DFT results

- clean W(100), one impact of a neutral 8 eV He atom, incident along the normal, on a line that passes 1.86 Å from W at the top and 1.99 Å from W at the top, slab at 0 K: r²SCAN molecular dynamics (remark: not checked against measurements; one trajectory, not a mean) kinetic energy of the reflected He 6.81 eV, share of its energy that the reflected He keeps 85.2 %, exit angle of the reflected He (from the normal) 10 degrees, scattering angle of the reflected He (from its incident direction) 170 degrees